| formula | symmetry | system | functional | remark | result | measured |
|---|---|---|---|---|---|---|
| wolframite-type VInO4 | P2/c, monoclinic | vanadium-site Sc, on 1 of 4 sublattice sites | r²SCANh | - | theoretical widest DOS gap near the Fermi level EF 2.457 eV; theoretical E_LUMO − E_HOMO 2.457 eV; total magnetization of the cell 2 μ_B; maximum spin magnetic moment on a single atom 0.577 μ_B | - |
| ordered Mg0.125Zn0.875S | P3m1, trigonal | neutral Mg-on-Zn antisite defect (site 1 of 3), 32 atoms per supercell | HSE | - | theoretical widest DOS gap near the Fermi level EF 3.628 eV; theoretical E_LUMO − E_HOMO 3.628 eV | - |
| SiO2 | Cmc2_1, orthorhombic | O-site S (site 5 of 5), 6.25% S-doped | HSEsol | - | theoretical widest DOS gap near the Fermi level EF 6.141 eV; theoretical E_LUMO − E_HOMO 6.141 eV | undoped SiO2 (amorphous, fused silica): band gap = 9.0 eV (298 K) |
| Ba5Nb4O15 | P-3m1 | Hf substituting for Nb (3-fold site), 1 in 4 | r²SCAN | - | theoretical widest DOS gap near the Fermi level EF 2.640 eV; theoretical E_LUMO − E_HOMO 0.000 eV | undoped Ba5Nb4O15 (P-3m1): band gap = 3.8 eV |
| ReMg7P4N12 | P1, triclinic | well-separated dopants | r²SCAN | doubtful: the cell isn't fully relaxed | theoretical widest DOS gap near the Fermi level EF 1.016 eV; theoretical E_LUMO − E_HOMO 1.016 eV | - |
| Be4RbAs3 | P4/mmm, tetragonal | neutral Rb monovacancy, 32 atoms per supercell | r²SCAN | - | theoretical widest DOS gap near the Fermi level EF 0.922 eV; theoretical E_LUMO − E_HOMO 0.000 eV | - |
| Al2InSc3N6 | C2/m, monoclinic | - | BEEF-vdW | - | theoretical widest DOS gap near the Fermi level EF 1.327 eV; theoretical E_LUMO − E_HOMO 1.327 eV | - |
| V3TaO10 | P-4m2, tetragonal | O-site N (next to 1 V), 10% N-doped | CAM-B3LYP | doubtful | theoretical widest DOS gap near the Fermi level EF 4.269 eV | - |
| ZnGeO3 ilmenite | - | Zn-site Pb, on 1 of 8 sublattice sites | GW (G₀W₀@r²SCAN) | - | theoretical widest DOS gap near the Fermi level EF 3.359 eV; theoretical E_LUMO − E_HOMO 3.359 eV | - |
| In16Au15AgHf16 | I-43m, cubic | - | r²SCAN | - | theoretical widest DOS gap near the Fermi level EF 0.451 eV; theoretical E_LUMO − E_HOMO 0.451 eV | - |
| Al3In3P5As | P1, triclinic | In-site Cd (site 2 of 3), on 1 of 6 sublattice sites | HSE | - | theoretical widest DOS gap near the Fermi level EF 1.912 eV; theoretical E_LUMO − E_HOMO 0.000 eV | - |
| MnK4Cl6 | Im-3m, cubic | - | r²SCAN | - | theoretical widest DOS gap near the Fermi level EF 3.548 eV; theoretical E_LUMO − E_HOMO 3.548 eV | - |